First-principles data

crystal; symmetry; case; theory; remark; result
one Sn adatom at the triangular-microfaceted B step of the Rh(111) surface; -; -; transition-state theory on RPBE with PBEsol's prefactor; the same calculation in r2SCAN+rVV10 missed its lab check on barriers; "terrace site-to-site jump frequency per path at 25 °C 1.7e+10 s⁻¹; terrace site-to-site jump frequency per path at 100 °C 4.3e+10 s⁻¹"
gaseous Zr(MeCp)2Me; -; name: methylbis(methylcyclopentadienyl)zirconium; binary-encounter-Bethe (BEB) theory on G0W0 levels//ωB97X-D3(BJ); not checked against measurements; "total electron ionization (EI) cross-section maximum 40.1 Å²; electron impact energy at maximum σ_ion 68 eV"
A-type lanthana; -; Ti-on-La substitution, net spin 1 μB at charge +2 and 0 μB at charge +1; DD-r2SCAN; "the host also self-traps holes; such barriers missed their lab check, and real ones can be far lower"; Eb (Marcus), hole capture, q = +1 0.00 eV
Ti (titanium); No. 194; Rhᵢ diffusion; DFT-r2SCAN; -; "local magnetic moment on Rh in the most stable configuration 0 μB; relaxation volume in the lowest-energy state 15.4 Å³; nearest rhodium-titanium separation in the lowest-energy state 2.31 Å"
WS₂, 5 layers, stacking AbA BcB CbC BaB AcA; -; sites lettered from the bottom, anions in capitals; rev-vdW-DF2; "not checked against measurements; this method probably binds layers somewhat too strongly"; interlayer binding energy per interface 22.63 meV/Å²
unmodified silver (111); -; ordered monolayer of the carboxylic acid C11H5F17O2 (R-COOH → RCOO* + ½ H2, R = 1H,1H,2H,2H-perfluorodecyl), 3.47 molecules per nm², 1 per cell; rev-vdW-DF2; this kind of calculation missed its lab check; molecular layer thickness, taken as the vertical distance from the uncoated surface's top atom to the layer's top atom, H not counted 14.6 Å
zircon (ZrSiO₄); -; complex formed by an O vacancy and an O vacancy, charge -1, spin 1/2, about C2 symmetry, nucleus: O with 1 Si at 1.61 Å and 2 Zr at 2.21 to 2.24 Å, 2.24 Å from the atom with the most spin, mean of 2 alike; DFT-HSE06; this charge is never the stable one; "¹⁷O Fermi contact term 3.86 MHz; uniaxial hyperfine constant b of the oxygen-17 nucleus (A∥ = a + 2b) -1.77 MHz; spin-up minus spin-down electron count in the atom's Voronoi cell 0.033 electrons; l = 0 projected spin population in the atom's PAW sphere -0.001 electrons; PAW-sphere p spin population of the atom 0.003 electrons"
O vacancy near the (11̄00)-oriented 4H-SiC/SiO₂ interface; -; 3.1 Å into the amorphous SiO2 from interface 1, at a site bonded to 2 Si, Fermi level at the VBM of 4H-SiC, against O2 molecules; HISS; "one site in one model; not checked against measurements"; ΔHf (q = 0) 6.15 eV